In$_3$HgNa$_4$ [P-4m2, no. 115] / r2SCAN / crystal density: 5.53 g/cc / energy above the convex hull of competing phases: 2 meV/atom / cohesion energy: 1.76 eV/atom / total density of states (TDOS) at E$_F$: 0.23 per eV per atom
YCa$_2$Se$_3$ [P-3m1, no. 164] / r2SCAN+rVV10, for the best-conducting or the mean polarisation / photon energy for an interband contribution of 1 to the imaginary permittivity (light polarized along the best-conducting direction or polarization-averaged): 0.92 eV / energy of the lowest-lying plasmon mode for the most conducting or the mean polarization: 1.73 eV